Calculated properties

## surface reaction cyclo[CH2CH2CH2CH2CH2CH2]* → cyclo[CH2CH2CH2CH2CH2CH]* + H* over the Al-terminated (100) plane of RuAl
r2SCAN+rVV10//rev-vdW-DF2 results
remark: not checked against measurements
ΔEr (each adsorbed species calculated separately): 0.31 eV

## reaction PhEt* → cyclo[C(CH2CH2)CHCHCHCHCH]* + H* on Ru(10-15), PhEt: ethylbenzene
r2SCAN+rVV10//rev-vdW-DF2 results
remark: not checked against measurements
ΔEr (each adsorbed species calculated separately): -0.39 eV

## hydroxylated monoclinic ZrO2(-111), with 4.5 bridging OH per nm², reaction Ru(tmm)(CO)3 → Ru(tmm)(CO)2* + CO (Ru(tmm)(CO)3 = tricarbonyl(trimethylenemethane)ruthenium) at a full inhibitor layer of 3-hexyne (bound by hexyne + H* → C6H11*; 3.0 per nm²), less one molecule per cell,, 1.33 nm² cell
optB88-vdW//r2SCAN+rVV10 results
remark: not checked against measurements; the reference layer relaxed to a lower form
energy of the adsorbed products relative to the separated reactants: 0.97 eV

## the reaction RhCp(CO)* → Rh(CO)* + (Cp)* on Si-terminated MnP-type RhSi(011) (axes b < a < c)
rev-vdW-DF2 results
remark: this method puts whole depositions too far uphill
ΔEr (each adsorbed species calculated separately): 0.29 eV

## α-cristobalite SiO2(101) with 4.9 single silanols per nm², reaction O-BCl2* + NH3 → O-BCl(NH2)* + HCl (co-reactant's ligand exchange; following O-H* + BCl3 → O-BCl2* + HCl; the grafted B is bonded to one O of the surface), 1.63 nm² cell
HSE06-D3(BJ)//r2SCAN+rVV10 results
remark: not checked against measurements; other bonds change too
E(separated products) − E(separated reactants): -0.39 eV

## SiCl2I_ads → SiCl2_ads + I_ads on silicon-terminated TaSi2(10-12)
r2SCAN+rVV10//rev-vdW-DF2 results
remark: not checked against measurements; the surface itself rearranges
ΔEr (each adsorbed species calculated separately): -0.45 eV

## elementary step CH3C* + O* → CH2C* + OH* on Mo(111)
r2SCAN+rVV10//rev-vdW-DF2 results
remark: not checked against measurements
ΔEr (each adsorbed species calculated separately): 0.30 eV

## O2(ads) → 2 O(ads) on Rh(111) covered with 3.0 CH2CHCH2 nm⁻², periodic surface cell of 1.01 square nanometres
RPBE//rev-vdW-DF2 results
remark: not checked against measurements
ΔEr (each adsorbed species calculated separately): -2.35 eV

## Si(100) 2×1 with both atoms of every dimer bearing one H, etch step (*Si)2(*SiH)SiH + H(g) → (*Si)2SiH2 + *SiH (H• breaking the Si-Si dimer bond; doped with As; As in place of a subsurface Si, two bonds from the site), in-plane supercell area: 1.18 nm2
rev-vdW-DF2//r2SCAN+rVV10 results
remark: not checked against measurements
ΔE_rxn (separated reactants → product): -2.02 eV
ΔE_rxn (separated reactants → product, most favourable site found): -2.11 eV

## a-Si3N4 with 4.3 NH2/nm² and 4.3 NH/nm², reaction N-H* + AlCl3 → N-AlCl2* + HCl, 1.16 nm² periodic slab model
r2SCAN+rVV10 results
remark: not checked against measurements; its edge-sharing tetrahedra may be unusually reactive; one patch of a glass that a learned potential made; the adsorbed by-product has given its proton to another atom; the slab has a lower form
energy of the adsorbed products relative to the separated reactants: -1.93 eV
energy required to desorb the gaseous product: 0.95 eV

## amorphous SiBCN with 8% H (modelled as Si28B24N54C8H10), reaction B-N + NH3 → B-NH2 + H-N of one molecule with one B-N bond, lowest found in a search over such bonds
r2SCAN on r2SCAN+rVV10 geometries results
remark: the same calculation in r2SCAN+rVV10 missed its lab check on reaction energies; the glass is a bond-switching model; this glass's gap and easiest reactions may be those of defects
ΔrE relative to the infinitely separated molecule and glass, negative if exoergic: -1.96 eV

## bare Cu(111), reaction toluidine → C7H8N* + H* (by C-H scission; toluidine = p-toluidine), 0.88 nm² cell
rev-vdW-DF2//r2SCAN+rVV10 results
remark: not checked against measurements
energy of the adsorbed products relative to the separated reactants: -0.17 eV

## H/Si0.5Ge0.5(100)-(2×1) at a coverage of one H on each dimer atom, etch step (*Si)Si(OH)3 + H2O(g) + H2O(g) → *SiH + H2O(g) + Si(OH)4(g) (H2O breaking the last Si-Si back bond, with a second H2O as the proton's relay; once the site has reacted with 2 H2O), site: Si, initial bonds (Å): O 1.63, O 1.64, O 1.65, Si 2.36, bond broken: 2.36 Å, cell area: 1.22 nm²
r2SCAN+rVV10 results
remark: not checked against measurements; may include the relief of strain in an etched pit; one random arrangement of the alloy
net energy change from isolated reactants to isolated products: -1.14 eV
adsorbed product complex energy with respect to the isolated reactants: -1.94 eV
E_des (both gaseous products together): 0.80 eV

## amorphous WO3 with 4.1 OH per nm² (a model of tungsten's native oxide), reaction O-[C3H9Si]* + MoCl5 → O-MoCl4* + [C3H9Si]Cl at a full inhibitor layer of (dimethylamino)trimethylsilane (bound by SiMe3(NMe2) + H* → SiC3H9* + C2H7N; 2.7 per nm²), less one molecule per cell,, 1.46 nm² cell
optB88-vdW//r2SCAN+rVV10 results
remark: not checked against measurements; one patch of a glass that a learned potential made; other bonds change too
E(separated products) − E(separated reactants): 0.78 eV

## bare TiN(100) slab, reaction Ru(C6H6)(chd) → Ru(chd)* + C6H6* (Ru(C6H6)(chd) = (benzene)(1,3-cyclohexadiene)ruthenium) at a full inhibitor layer of acetic acid (bound by AcOH → C2H3O2* + ½ H2; 5.6 per nm²), less one molecule per cell,, 1.78 nm² periodic slab model
optB88-vdW//r2SCAN+rVV10 results
remark: not checked against measurements; its electronic state is in doubt
energy of the adsorbed products relative to the separated reactants: -1.09 eV

## the reaction NH3* + O* → NH2* + OH* on Si-terminated C54-TiSi2(111)
RPBE//rev-vdW-DF2 results
remark: not checked against measurements
ΔEr (each adsorbed species calculated separately): 0.22 eV